Calculated properties

We ran DFT (r2SCAN) on Ga3 In1 O20 Zn14 (Pm, monoclinic) and found that its density is 5.89 g/cm³, its energy above competing phases is 24 meV/atom and its cohesive energy is 4.05 eV/atom.